rVV10 predicts that NbMoSSe3 (space group P3m1) has a formation enthalpy of -0.76 eV/atom.
MACE-MPA-0 (machine-learned potential) predicts that ordered Mg0.25Cd0.75Se0.5S0.5 (space group No. 35) has a formation enthalpy of -0.81 eV/atom.